[DFT-r2SCAN] rhombohedral Ba2 Cl1 P1 (space group R3̄m): effective mass of electrons = 0.49 m_e